Computed values

compound & system & method & remark & result \\
\hline
Ni solute at the Σ9 (111)/($\bar{1}$$\bar{1}$5)[1$\bar{1}$0] asymmetric tilt GB in fcc Cu & areal solute density 1/1.00 nm⁻² & GGA-PBEsol & the same calculation in r2SCAN missed its lab check & impurity segregation energy from substitutional solution in bulk copper, energetically most favourable site (negative if bound) 0.00 eV \\
Mg at the coincidence interface of Cu(111) with C-terminated 3C-SiC(-1-1-1) & substituting on the most compressed Cu site, one solute atom per 0.72 nm², matched at 13:9 surface cells, rotated by 13.9°, SiC strained by -1.4% and -1.4% & r²SCAN & not checked against measurements; an idealized interface, with no sites tried inside the SiC & segregation energy relative to a substitutional site in bulk Cu (negative = favorable segregation) 0.02 eV \\
Nb at the Cu(111)/TiN(111) coincidence interface with Ti-terminated TiN & 1 solute per 0.66 nm², 4:3 surface unit cell match, twist angle 30°, TiN strain -2.4% and -2.4% & GGA-PBEsol & not checked against measurements; an idealized interface, with no sites tried inside the TiN & impurity segregation energy from substitutional solution in bulk copper, energetically most favourable site (negative if bound) -0.54 eV \\
Ga at the coincidence interface of Cu(111) with N-terminated WC-type TaN(0001) & one solute atom per 0.66 nm², matched at 4:3 surface cells, rotated by 30°, TaN strained by -0.6% and -0.6% & GGA-PBEsol & not checked against measurements; an idealized interface, with no sites tried inside the TaN & impurity segregation energy from substitutional solution in bulk copper, energetically most favourable site (negative if bound) -0.05 eV \\